Computed values

crystal & space group & system & functional & remark & result \\
\hline
Al2Te3 & Cc & (010) surface plane, slab thickness = 19.0 Å & SevenNet-l3i5 (machine-learned potential) & - & E_surf 0.2 J m-2 \\
Pt7Cu & Fm-3m & Ge_Cu defect, 1/4 substitution & r²SCAN & doubtful & substitution energy -0.3 eV \\